Calculated properties

formula; symmetry; system; theory; remark; total magnetic moment per atom [μ_B/atom]; measured
Ba2IrNiO6; Fm-3m; +3% biaxial strain in the (001) plane, other dimensions held; PBEsol; doubtful: two programs disagree under PBEsol; 0.48; -
Cu2YBiO6; R3; -; PBEsol; -; 0.00; -
GdFe2Si2; I4/mmm; -; PBEsol+SOC; -; 1.39; -
Sr2YFeO6; Fm-3m; -; LAK; not the ground state; 0.30; -
Sr2MnO3; Immm; +1% uniaxial strain along [010]; r²SCAN; -; 0.59; -
CdMnCr4Se8; F-43m; on the lattice of MgMnCr4Se8; r²SCAN; -; 1.21; -
MnIrTe; F-43m; -; r²SCAN; -; 1.35; -
CrN; I4/mmm; -; SCAN+rVV10; -; 0.00; -
V3GaO8; Cm; -3.6% uniaxial strain along [010], other dimensions held; mBEEF; -; 0.17; -
FrOsF6; R-3m; +2% biaxial strain in the (10-10) plane; r2SCANh; -; 0.38; -
Mg2NiPd; Fm-3m; on the lattice of Mg2NiCu; LDA; -; 0.00; -
Ti3Te4; R-3m; -; r2SCAN+rVV10; -; 0.56; -
Hf2VRu; P4/mmm; -; LDA; not the ground state; 0.00; -
CrAgTe4; P2/m; -; LDA; not the ground state; 0.44; -
CaMnCr4Se8; F-43m; +1% uniaxial strain along [111], other dimensions held; HSE06; -; 1.21; -
L12 Fe3Ge; -; -1% uniaxial strain along [111]; HSE06; -; 2.13; unstrained Fe3Ge (cubic, Pm-3m): saturation moment per atom = 1.65 μB